Calculated properties

1. acid hydrolysis of the Si-O bond in the Si(CH$_{2}$Cl)(CH$_{3}$)$_{2}$-OSiH$_{3}$ cluster model of a silylated oxide or low-k film by H$_{3}$O⁺ in aqueous solution, reactants plus 3 explicit H2O, etchant conc. 1 M, direct non-adduct route: ωB97M-V/SMD//B3LYP-D4 (remark: this method missed its lab check; the change with temperature is unreliable; probably too high, as the hydronium must stay beside the bond) Gibbs energy barrier at 80 °C (largest rise from the reactants or any minimum reached first) 105.6 kJ/mol, log10 of the Eyring rate per bond in s⁻¹ (80 °C, 1 mol/L of etchant) -2.8, Gibbs energy barrier at 160 °C (largest rise from the reactants or any minimum reached first) 118.2 kJ/mol, log10 of the Eyring rate per bond in s⁻¹ (160 °C, 1 mol/L of etchant) -1.3
2. aqueous cleavage of the Ga-O bond of Ga(OH)2(H2O)-OZn(OH)(H2O)2 (a cluster model of an oxide of In, Ga, Zn or Sn, such as IGZO or ITO) by OH⁻, hydrolysis reaction, 3 additional explicit waters, etchant concentration 1 mol/L: ωB97M-V/SMD//B3LYP-D4 (remark: this method missed its lab check; the change with temperature is unreliable; the metal has fewer neighbors than in many solids, so may react far more easily than its film; the metal may hold too few waters; ωB97M-V's barriers on metals are below measured ones; forms with a further bridge, which can be much lower, were left out) Gibbs energy barrier at 80 °C (largest rise from the reactants or any minimum reached first) 27.5 kJ/mol, log10 of the Eyring rate per bond in s⁻¹ (80 °C, 1 mol/L of etchant) 8.8
3. reaction of H$_{2}$O$_{2}$ with Al(OH)F(H$_{2}$O)–OAl(OH)$_{2}$(H$_{2}$O) (model compound for Al$_{2}$O$_{3}$) in water that cleaves the Al–O linkage but not the reagent's O–O bond, extra explicit waters: 3, etchant: 1 M, path: new group binds to the metal first: ωB97M-V/SMD//B3LYP-D4 (remark: this method missed its lab check; the change with temperature is unreliable; the metal has fewer neighbors than in many solids, so may react far more easily than its film; the metal may hold too few waters; ωB97M-V's barriers on metals are below measured ones; forms with a further bridge, which can be much lower, were left out) Gibbs energy barrier at 80 °C (largest rise from the reactants or any minimum reached first) 51.8 kJ/mol, log10 of the Eyring rate per bond in s⁻¹ (80 °C, 1 mol/L of etchant) 5.2
4. GeF$_{3}$-NHGe(OH)$_{3}$ + OH⁻ reaction in water (Ge–N cleavage, cluster model of an oxidized Ge nitride surface), associative pathway, 3 additional explicit waters, etchant concentration 1 mol/L: ωB97M-V/SMD//B3LYP-D4 (remark: this method missed its lab check; the change with temperature is unreliable) Gibbs energy barrier at 80 °C (largest rise from the reactants or any minimum reached first) 46.4 kJ/mol, log10 of the Eyring rate per bond in s⁻¹ (80 °C, 1 mol/L of etchant) 6.0